{"compound": "Bi2Na2S3Se", "space_group": "Imm2", "method": "DFT-PBE", "cell length a [angstrom]": 5.726, "b lattice parameter [angstrom]": 5.795, "c [angstrom]": 11.95, "mass density [g cm⁻³]": 5.352, "nearest-neighbor distance averaged over all atoms [angstrom]": 2.839}
{"compound": "Al4BN6Y", "space_group": "P3m1", "method": "DFT-PBE", "cell length a [angstrom]": 3.147, "c [angstrom]": 15.40, "mass density [g cm⁻³]": 3.668, "nearest-neighbor distance averaged over all atoms [angstrom]": 1.853}
{"compound": "AlAs2GaIn2N2", "space_group": "P2", "method": "DFT-PBE", "cell length a [angstrom]": 5.308, "b lattice parameter [angstrom]": 5.350, "c [angstrom]": 5.398, "mass density [g cm⁻³]": 5.461, "nearest-neighbor distance averaged over all atoms [angstrom]": 2.183, "lattice parameter β (conventional cell) [deg]": 90.85}
{"compound": "copper", "space_group": "Fm-3m", "method": "DFT-PBE", "remark": "doubtful", "cell length a [angstrom]": 3.619, "measured": "a = 3.615 Å (ccp)"}